First-principles data

Calculations on an isolated slab with 6 metal-atom layers built from bulk non-polar Pbcn HfO2 in the (100) orientation (indexed on a 4.9 × 5.7 × 5.2 Å cell, at +3% biaxial strain, bare) with r2SCAN+rVV10 (remark: not checked against measurements) yield a cation layer 1 effective coordination number (layers numbered from the surface, mean of top and bottom) of 4.5, a cation layer 2 effective coordination number (layers numbered from the surface, mean of top and bottom) of 6.0 and a cation layer 3 effective coordination number (layers numbered from the surface, mean of top and bottom) of 5.9.

With r2SCAN+rVV10, we obtain for a free-standing (011) film of 8 cation layers cut from non-polar orthorhombic (Pbcn) ZrO2 (indexed on a 5.0 × 5.6 × 5.2 Å cell, with 3 H2O taken up on each face per 38 Å² cell) (remark: not checked against measurements; the Pbcn crystal isn't quite a minimum; sensitive to the arrangement of H) an effective coordination number in cation layer 1, counted from the surface with the higher vacuum level of 5.8, an effective coordination number in cation layer 2, counted from the surface with the higher vacuum level of 5.8, an effective coordination number in cation layer 3, counted from the surface with the higher vacuum level of 5.7, an effective coordination number in cation layer 4, counted from the surface with the higher vacuum level of 5.8, an effective coordination number in cation layer 5, counted from the surface with the higher vacuum level of 5.7 and an effective coordination number in cation layer 6, counted from the surface with the higher vacuum level of 5.7.

With r2SCAN+rVV10, we obtain for a free-standing (011) slab of polar orthorhombic (Pca21) Hf0.5Zr0.5O2 with 8 cation layers (polar axis c, Hf and Zr in alternate planes, in-plane lattice relaxed, with areas as cut, bare, faces named by its polarization as cut) (remark: not checked against measurements; the film left that phase as it relaxed, and what it became depends on the search) an effective coordination number (ECoN) of cation layer 1 from the positive polar face of 5.9, an effective coordination number (ECoN) of cation layer 2 from the positive polar face of 6.7, an effective coordination number (ECoN) of cation layer 3 from the positive polar face of 6.6, an effective coordination number (ECoN) of cation layer 4 from the positive polar face of 6.6, an effective coordination number (ECoN) of cation layer 5 from the positive polar face of 6.6 and an effective coordination number (ECoN) of cation layer 6 from the positive polar face of 6.6.